optB88-vdW gives cubic Mg₆HfO₈ (Fm-3m) a ΔEf of -3.14 eV per atom.
DFT-HSE06 gives Pb2Nb2O7 (Cmc21) a ΔEf of -2.20 eV per atom.
DFT-HSE06 predicts that monoclinic In₃Ga₄SbAs₆ (Cm) has a ΔEf of -0.36 eV per atom.
DFT-PBEsol gives cubic TiOs₂Ge (Fm-3m) a ΔEf of -0.39 eV per atom.
DFT-PBEsol gives orthorhombic Fe₅Si (Cmmm) (remark: doubtful: it relaxed to a cell whose proportions differ from the given one's by over 8%) a ΔEf of -0.23 eV per atom.
DFT-PBEsol gives rhombohedral Zn₄SnTe₅ (R-3m) a ΔEf of -0.19 eV per atom.
MACE-MPA-0 (machine-learned potential) gives trigonal Nb₄TaMo (P-3m1) a ΔEf of -0.04 eV per atom.
DFT-PBEsol gives orthorhombic HfPbGe₂O₈ (Cmmm) a ΔEf of -1.94 eV per atom.
rMS-RPBEl gives CoPtB2 (Amm2) a ΔEf of -0.11 eV per atom.
BEEF-vdW predicts that Mg2TiZn6 (P6/mmm) has a ΔEf of -0.11 eV per atom.
r2SCAN+rVV10 gives CaGa2S2Se2 (Cccm) a ΔEf of -1.27 eV per atom.
r2SCAN+rVV10 gives tetragonal NaBaAgVSe₄ (I-4) a ΔEf of -1.15 eV per atom.
DFT-r2SCAN predicts that Au5Sn (C2) has a ΔEf of -0.01 eV per atom. Experiment gives Au5Sn (ζ′, hcp, R32) a formation enthalpy of -34.8 kJ/mol.
r2SCAN+SOC predicts that tetragonal TiTa₂W₅ (I4/mmm) has a ΔEf of -0.05 eV per atom.
r2SCAN+D3(BJ) predicts that HfPtSe2Te2 (Pm) has a ΔEf of -0.76 eV per atom.
DFT-PBEsol predicts that tetragonal ScSbTe (P4/nmm) has a ΔEf of -0.83 eV per atom.